Computed values

Within optB88-vdW//rev-vdW-DF2, Ir(acac)* → Ir* + acac* on the Ir(100) surface (acac: acetylacetonate) (remark: the same calculation in rev-vdW-DF2 missed its lab check; no saddle was found on the path) is found to have a barrier along the proposed path, relative to the adsorbed reactant of 0.72 eV.

the reaction Al(dmap)I2* → Al(dmap)I* + I* on Al-terminated NiAl(100) (dmap: 1-dimethylamino-2-propoxide) was studied in optB88-vdW//rev-vdW-DF2 (remark: the same calculation in rev-vdW-DF2 missed its lab check; no saddle, as the path falls straight to the products), where its barrier along the proposed path, relative to the adsorbed reactant equals 0.12 eV and its energy of the highest point on the proposed path relative to the gas-phase reactant equals -2.95 eV.

Within r²SCAN+rVV10//rev-vdW-DF2, SiCl3N(CH3)2* dissociation to SiCl2N(CH3)2* and Cl* on Mo/Si-terminated t-MoSi2(110) (remark: the same calculation in rev-vdW-DF2 missed its lab check; no saddle was found on the path) is found to have a barrier along the proposed path, relative to the adsorbed reactant of 0.00 eV and an energy of the highest point on the proposed path relative to the gas-phase reactant of -1.53 eV.

the reaction CuI* → Cu* + I* on Al-terminated θ-CuAl2(001) precovered with 19.2 H per nm² (slab area 1.46 × 10⁻¹⁴ cm² per cell) was studied in rev-vdW-DF2 (remark: this method missed its lab check on clean surfaces' barriers; the layer rearranges into a higher form than its reference, and a lower one may exist; no saddle was found on the path), where its barrier along the proposed path, relative to the adsorbed reactant equals 0.65 eV, its maximum energy along the proposed path relative to the separately adsorbed products equals 0.63 eV, its energy of the highest point on the proposed path relative to the gas-phase reactant equals -2.70 eV and its E_max(covered) − E_max(clean) along the proposed path, each referenced to the gas equals 0.17 eV.

the elementary step MoO2I2* → MoO2I* + I* on B-covered Mo(321) with 16.2 preadsorbed B atoms per nm² (slab area 1.11 × 10⁻¹⁴ cm² per cell) was studied in r²SCAN+rVV10//rev-vdW-DF2 (remark: the same calculation in rev-vdW-DF2 missed its lab check on clean surfaces' barriers; it may split as it lands; the search may have missed a lower arrangement of the layer; no saddle was found on the path), where its barrier along the proposed path, relative to the adsorbed reactant equals 0.22 eV.

Within RPBE//rev-vdW-DF2, the reaction Ru(C6H6)(chd)* → Ru(C6H6)* + chd* on Al-terminated RuAl(100) precovered with 14.9 Al per nm² (1.61 nm² cell, chd: 1,3-cyclohexadiene) (remark: the barrier may be too high, as the path starts above the reactants' lowest state; the layer is metastable; no saddle, and the path may rise further; the reactant is unbound in this method, so this means little) is found to have a barrier along the proposed path, relative to the adsorbed reactant of 2.85 eV.

Within RPBE//rev-vdW-DF2, the reaction CO* → C* + O* on Al-terminated D023-ZrAl3(110) (remark: no saddle was found on the path) is found to have a barrier along the proposed path, relative to the adsorbed reactant of 0.67 eV and an energy of the highest point on the proposed path relative to the gas-phase reactant of 0.02 eV.

the reaction Hf(NH)Br4* → Hf(HBr)NBr3* on Hf/N-terminated HfN(100) was studied in RPBE//rev-vdW-DF2 (remark: no saddle was found on the path), where its barrier along the proposed path, relative to the adsorbed reactant equals 2.23 eV.

the surface reaction SiH3CH3_ad → SiH2CH3_ad + H_ad on Si-terminated WSi2(112) (tetragonal phase) in the presence of 18.5 coadsorbed W per nm² (slab area 1.24 × 10⁻¹⁴ cm² per cell) was studied in RPBE//rev-vdW-DF2 (remark: an adsorbed state may be short-lived; it may split as it lands; the barrier may be far too high, as the path may not begin at the reactant's lowest pose; the layer is metastable; the barrier may be far too high, as the top wasn't joined to the reactant; no saddle, as the path falls straight to the products), where its barrier along the proposed path, relative to the adsorbed reactant equals 0.58 eV.

Within RPBE//rev-vdW-DF2, the reaction Al(CH3CH(CH2)CH3)(EtCp)* → Al(CH3CH(CH2)CH3)* + (EtCp)* on Al-terminated Ni2Al3(10-11) (remark: an adsorbate's ring lies on the surface, and has nearly left its metal; no saddle, as the path falls straight to the products) is found to have a barrier along the proposed path, relative to the adsorbed reactant of 0.03 eV.

SiH3CH3* → SiH2CH3* + H* on the Ni-terminated (100) surface of δ-Ni2Si (b < a < c setting) with 5.7 CO/nm² preadsorbed (slab area 1.05 × 10⁻¹⁴ cm² per cell) was studied in r²SCAN+rVV10//rev-vdW-DF2 (remark: the same calculation in rev-vdW-DF2 missed its lab check on clean surfaces' barriers; the layer rearranges into a higher form than its reference, and a lower one may exist; no saddle was found on the path), where its barrier along the proposed path, relative to the adsorbed reactant equals 0.04 eV, its maximum energy along the proposed path relative to the separately adsorbed products equals 0.07 eV, its energy of the highest point on the proposed path relative to the gas-phase reactant equals -1.59 eV and its E_max(covered) − E_max(clean) along the proposed path, each referenced to the gas equals 0.29 eV.

the reaction AlH(CH3)I* → Al(CH3)I* + H* on Al/Cu-terminated η2-CuAl(001) (axes b < c < a) was studied in RPBE//rev-vdW-DF2 (remark: no saddle was found on the path), where its barrier along the proposed path, relative to the adsorbed reactant equals 0.54 eV and its energy of the highest point on the proposed path relative to the gas-phase reactant equals -0.90 eV.

Within r²SCAN+rVV10//rev-vdW-DF2, SiH3CH3* dissociation to SiH2CH3* + H* on the (10-12) face of Si-terminated TaSi2 carrying 7.9 CH3O per nm² (slab area 1.53 × 10⁻¹⁴ cm² per cell) (remark: the same calculation in rev-vdW-DF2 missed its lab check on clean surfaces' barriers; the surface itself rearranges; the layer rearranges into a lower form than its reference; an adsorbed state may be short-lived; it may split as it lands; the layer has a lower arrangement that the search missed; counts from the reactant's rearranged layer; the top may be too high, as its layer is in a higher form than the reactant's; the search may have missed a lower arrangement of the layer; may include a further rebuilding of the surface; the barrier may be far too high, as the top wasn't joined to the reactant; no saddle, as the path falls straight to the products) is found to have a barrier along the proposed path, relative to the adsorbed reactant of 0.07 eV.

the reaction NiCp(NO)* → Ni(NO)* + (Cp)* on Ni/Si-terminated NiSi(010) (axes b < a < c) was studied in r²SCAN+rVV10//rev-vdW-DF2 (remark: the same calculation in rev-vdW-DF2 missed its lab check; no saddle, and the path may rise further), where its barrier along the proposed path, relative to the adsorbed reactant equals 0.97 eV and its energy of the highest point on the proposed path relative to the gas-phase reactant equals -2.35 eV.

Within RPBE//rev-vdW-DF2, the reaction Ru(acac)2(CO)2* → Ru(acac)2(CO)* + CO* on Ru(10-15) precovered with 5.9 NH per nm² (1.69 nm² cell, acac: acetylacetonate) (remark: the layer rearranges into a higher form than its reference, and a lower one may exist; the search may have missed a lower arrangement of the layer; the barrier may be far too high, as the top wasn't joined to the reactant; no saddle, as the path falls straight to the products; the reactant is unbound in this method, so this means little) is found to have a barrier along the proposed path, relative to the adsorbed reactant of 0.89 eV.

Within r²SCAN+rVV10//rev-vdW-DF2, the reaction ScBr3* → ScBr2* + Br* on Al/Sc-terminated Al3Sc(111) precovered with 10.3 H per nm² (1.16 nm² cell) (remark: the same calculation in rev-vdW-DF2 missed its lab check on clean surfaces' barriers; the barrier may be too high, as the path starts above the reactants' lowest state; no saddle was found on the path) is found to have a barrier along the proposed path, relative to the adsorbed reactant of 1.11 eV, an energy of the highest point on the proposed path relative to the gas-phase reactant of -1.56 eV and an E_max(covered) − E_max(clean) along the proposed path, each referenced to the gas of 0.93 eV.